KAgHfS₃ in Cmcm by DFT-PBEsol -> volume 22.1 Å3/atom